First-principles data

- Be1 Fe1 Ni1 Si1 (F-43m): SevenNet-0 (machine-learned potential) bulk modulus 194 GPa
- C, free-standing 2D crystal, bilayer, 0° twist, C atop C: DFT (LDA) (remark: doubtful) work function 4.49 eV
- AlVSe4 (P2/m): PBE+D3(BJ) volume 20.2 Å³ per atom
- ordered CoNiGe₀.₅Si₁.₅ (Pm): DFT (LDA) energy of formation -0.57 eV per atom
- Ge2 Nb1 Si2 W1 (Cmmm): PET-OMat-S (machine-learned potential) shear modulus (Hill average) 125.4 GPa, Young's modulus (Hill average) 301.7 GPa, highest zone-centre vibration of the computed cell 334.7 cm⁻¹, Poisson's ratio (Hill average) 0.203, longitudinal speed of sound in a polycrystal 6.192 km/s, transverse speed of sound in a polycrystal 3.780 km/s
- Pt1 Te1, free-standing 2D crystal, parallel-stacked bilayer, Te on top of Pt: DFT (LDA) work function 4.71 eV
- ordered Al₀.₅Ga₀.₅P₀.₅As₀.₂₅Sb₀.₂₅ (Cm), superlattice, 4/4 stacking: DFT-PBEsol hole mass (harmonic mean over directions) 0.187 m_e
- Sb2 Se2 Te1, free-standing 2D crystal, bilayer, one layer rotated by 180°, Se directly above Sb: PBE+D3(BJ) binding energy of the two layers 0.412 J/m²
- Ge1 Sb2 Se4, free-standing 2D crystal, bilayer, one layer rotated by 180°, Se directly above Sb: rev-vdW-DF2 (remark: doubtful) work function 4.71 eV
- Al1 Au2 O4 Pb1 (P-6m2), superlattice, 2/2 stacking: SevenNet-0 (machine-learned potential) bulk modulus 137 GPa
- ordered KTa₀.₅Nb₀.₅O₃ (Pmm2), superlattice, 2/2 stacking: HSE06@PBE calculated band gap 3.90 eV [measured: KTa0.5Nb0.5O3 (alloy): band gap 3.6 eV]
- Ge1 Sb2 Te4, free-standing 2D crystal: PBE+D2 (remark: doubtful) electron affinity 4.15 eV